DFT results

crystal  space group  functional  calculated bandgap energy [eV]
YSF  Pnma  PBEsol  3.04